Li5Sr2Pd5 (No. 47), interstitial B (B_i); DFT (r2SCAN); binding energy of a single interstitial B atom -0.82 eV; excess volume of the cell with one added B atom over the pristine cell 15.9 Å3; change in total magnetic moment of the cell on adding one B atom 0.00 μB
Pt3Ge4 (No. 166), interstitial B (B_i); DFT (r2SCAN) (remark: with the framework broken); binding energy of a single interstitial B atom -1.71 eV
Ni13Pd2 (No. 2), interstitial B (B_i); DFT (r2SCAN); binding energy of a single interstitial B atom 0.67 eV; excess volume of the cell with one added B atom over the pristine cell 4.8 Å3; change in total magnetic moment of the cell on adding one B atom -1.98 μB
HgCdTe2 (R3m), interstitial B; r2SCAN+rVV10; binding energy of a single interstitial B atom -2.96 eV; excess volume of the cell with one added B atom over the pristine cell 4.6 Å3; change in total magnetic moment of the cell on adding one B atom 0.00 μB
Fe2GeSi (No. 123), interstitial B (B_i); DFT (r2SCAN); binding energy of a single interstitial B atom -2.36 eV; excess volume of the cell with one added B atom over the pristine cell 14.7 Å3; change in total magnetic moment of the cell on adding one B atom 4.41 μB
Pd5Cd2Tl (I4/mmm), interstitial B; DFT (r2SCAN); binding energy of a single interstitial B atom -0.26 eV; excess volume of the cell with one added B atom over the pristine cell 10.4 Å3; change in total magnetic moment of the cell on adding one B atom 0.00 μB
Sc3InN2 (No. 194), interstitial B (B_i); DFT (r2SCAN); binding energy of a single interstitial B atom -1.77 eV; excess volume of the cell with one added B atom over the pristine cell 4.6 Å3; change in total magnetic moment of the cell on adding one B atom 0.00 μB
Mo3Pd13 (No. 38), interstitial B (B_i); DFT (r2SCAN); binding energy of a single interstitial B atom 0.31 eV; excess volume of the cell with one added B atom over the pristine cell 9.5 Å3; change in total magnetic moment of the cell on adding one B atom 0.00 μB
La2NiO4 (No. 64), interstitial B (B_i); r2SCAN+U (remark: with the framework broken); binding energy of a single interstitial B atom -2.55 eV
GaTi8N4 (I4/m), interstitial B; DFT (LDA); binding energy of a single interstitial B atom -0.30 eV; excess volume of the cell with one added B atom over the pristine cell 6.1 Å3; change in total magnetic moment of the cell on adding one B atom 0.00 μB
Ti2Ge3Si (No. 51), interstitial B (B_i); DFT (r2SCAN); binding energy of a single interstitial B atom -2.06 eV; excess volume of the cell with one added B atom over the pristine cell 12.8 Å3; change in total magnetic moment of the cell on adding one B atom 0.00 μB
ScTi2Al5 (No. 139), interstitial B (B_i); DFT (r2SCAN); binding energy of a single interstitial B atom -0.28 eV; excess volume of the cell with one added B atom over the pristine cell 9.6 Å3; change in total magnetic moment of the cell on adding one B atom 1.79 μB
face-centered cubic Co, interstitial B (B_i); DFT (r2SCAN); binding energy of a single interstitial B atom -1.36 eV; excess volume of the cell with one added B atom over the pristine cell 5.4 Å3; change in total magnetic moment of the cell on adding one B atom -2.08 μB
ZnZr6N4 (Cmcm), interstitial B; DFT (r2SCAN); binding energy of a single interstitial B atom -1.45 eV; excess volume of the cell with one added B atom over the pristine cell 8.9 Å3; change in total magnetic moment of the cell on adding one B atom 0.00 μB
Ti2SiC (No. 194), interstitial B (B_i); DFT (r2SCAN); binding energy of a single interstitial B atom -0.22 eV; excess volume of the cell with one added B atom over the pristine cell 1.2 Å3; change in total magnetic moment of the cell on adding one B atom 0.00 μB
WC-type NbN, interstitial B (B_i); DFT (r2SCAN); binding energy of a single interstitial B atom -4.06 eV; excess volume of the cell with one added B atom over the pristine cell 5.8 Å3; change in total magnetic moment of the cell on adding one B atom 0.00 μB
Zr3RuO (Cmcm), interstitial B; DFT (r2SCAN); binding energy of a single interstitial B atom -0.24 eV; excess volume of the cell with one added B atom over the pristine cell 9.3 Å3; change in total magnetic moment of the cell on adding one B atom 0.00 μB
PtO (P42/mmc), interstitial B; DFT (r2SCAN); binding energy of a single interstitial B atom -0.72 eV; excess volume of the cell with one added B atom over the pristine cell 13.8 Å3; change in total magnetic moment of the cell on adding one B atom 0.00 μB
SmPt4Al6 (No. 187), interstitial B (B_i); DFT (r2SCAN) (remark: 4f moments left out); binding energy of a single interstitial B atom -1.64 eV; excess volume of the cell with one added B atom over the pristine cell 9.9 Å3; change in total magnetic moment of the cell on adding one B atom 0.00 μB
Hf4TaN4 (No. 87), interstitial B (B_i); DFT (r2SCAN); binding energy of a single interstitial B atom 1.42 eV; excess volume of the cell with one added B atom over the pristine cell 5.2 Å3; change in total magnetic moment of the cell on adding one B atom 0.00 μB
Ta6CN2 (No. 162), interstitial B (B_i); DFT (r2SCAN); binding energy of a single interstitial B atom -0.08 eV; excess volume of the cell with one added B atom over the pristine cell 6.3 Å3; change in total magnetic moment of the cell on adding one B atom 0.00 μB
Mg3CdTe4 (No. 115), interstitial B (B_i); r2SCAN+rVV10; binding energy of a single interstitial B atom -4.46 eV; excess volume of the cell with one added B atom over the pristine cell 20.2 Å3; change in total magnetic moment of the cell on adding one B atom 1 μB
Cu5Ge2 (No. 63), interstitial B (B_i); DFT (r2SCAN) (remark: sensitive to the k-mesh); binding energy of a single interstitial B atom -1.19 eV
ScZr3O (Pm-3m), interstitial B; DFT (r2SCAN); binding energy of a single interstitial B atom 0.71 eV; excess volume of the cell with one added B atom over the pristine cell 10.8 Å3; change in total magnetic moment of the cell on adding one B atom 0.00 μB